Calculated properties

## Rb2Pb3O7 (space group P31m)
r2SCAN+rVV10 results
magnetic moment: 0.0 μB/atom

## MgNi4In (space group F-43m)
r2SCAN meta-GGA results
magnetic moment: 0.0 μB/atom

## caesium perchlorate (CsClO4) (space group I41/amd)
HSE06 hybrid DFT results
magnetic moment: 0.0 μB/atom

## Ba2SrSi3O9 (space group P63/m)
r2SCAN meta-GGA results
magnetic moment: 0.0 μB/atom

## Pd5PtCu2 (space group P4/nmm)
r2SCAN meta-GGA results
remark: the magnetic order is undecided
magnetic moment: 0.0 μB/atom

## vanadium trifluoride (VF3) (space group Pm-3m)
r2SCAN meta-GGA results
magnetic moment: 0.5 μB/atom

## Ni3IrTa2Te4 (space group P21/m)
r2SCAN+rVV10 results
magnetic moment: 0.0 μB/atom

## Cu2NiSnO4 (space group P2/m)
r2SCAN+U results
magnetic moment: 0.0 μB/atom